Simulation summary

Q: What does rVV10 give for a 2D sheet of ordered Hf₀.₅Ti₀.₅VSe₄ (space group C2/m) (2L)?
A: The density of states within about 0.2 eV of the Fermi level is 0.460 states/eV per atom, the spin polarisation near the Fermi level is 73.82 % and the largest spin moment on one atom is 1.202 μB.

Task: estimate the r2SCAN result for WCo₃Ni₄ (space group I4/mmm).
Answer: density of states within about 0.4 eV of the Fermi level 0.793 states/eV per atom, spin polarisation near the Fermi level -42.57 % and largest spin moment on one atom 2.078 μB

Q: What does PBEsol give for inverse spinel magnesium orthotitanate (space group Imma)?
A: The lattice constant a is 5.932 Å, the lattice constant b is 5.960 Å and the lattice constant c is 8.478 Å.

Task: estimate the r²SCAN+D4 result for a neutral Cu interstitial defect in Cs₂AgAs (space group Cmcm) (cell size N_atoms = 32).
Answer: calculated widest gap near the Fermi level 0.400 eV and calculated gap between filled and empty levels 0.000 eV

Q: What does r2SCAN give for Ir₃Co (space group I4/mmm)?
A: The net moment is 0.66 μB/atom.

Task: estimate the PBEsol+D3 result for calcium hydride fluoride (space group F4̄3m).
Answer: volume 12.9 Å³/atom

Task: estimate the r2SCAN result for NbCoGe (space group Pnma).
Answer: lattice constant a 6.312 Å, lattice constant b 3.727 Å, lattice constant c 7.099 Å, density 8.927 g/cm³, mean distance to the nearest neighbour 2.441 Å and mean distance from Co to its 12 nearest neighbours 2.678 Å

Task: estimate the PBEsol result for Ba3SrMg8 (space group R3m).
Answer: density of states within about 0.4 eV of the Fermi level 0.871 states/eV per atom

Q: What does PBEsol give for a neutral Sr vacancy in SrMoF6 (space group Fm-3m) (32-atom cell) (remark: doubtful: the average over energy may be far from the value at the Fermi level itself, and can even change the other way)?
A: The density of states within about 0.4 eV of the Fermi level is 0.444 states/eV per atom.

Task: estimate the r2SCAN result for P substituting for Cu in CuAlTe2 (space group I-42d) (1 in 8).
Answer: substitution energy 2.69 eV

Task: estimate the r2SCAN result for the Ba₂CaF₆(010) surface (space group Immm) (thickness t = 8.9 Å).
Answer: surface energy 1.39 J/m2

Q: What does MACE-MPA-0 (machine-learned potential) give for Ga incorporated on the In sublattice (4-fold site) in SrPt₂In₂ (space group P1̄) (1 out of 12)?
A: The substitution energy is -0.18 eV.